Calculated properties

Cs4Au2AsP [Amm2]
functional: TM
hole mass (harmonic mean over directions): 0.873 m_e

MgAl2O4 [No. 64]
functional: r²SCAN
remark: doubtful
hole mass (harmonic mean over directions): 1.696 m_e